Simulation summary

Task: estimate the r²SCAN result for Pd₆ScSi₄ (P6̄m2).
Answer: density 8.04 g/cm³, energy above competing phases 1 meV/atom, cohesive energy 5.06 eV/atom and states at Fermi level 0.36 per eV per atom

Task: estimate the r²SCAN result for the (100) facet of Fe₄MnZnO₈ (F4̄3m) (remark: may be polar).
Answer: surface energy 1.2 J/m²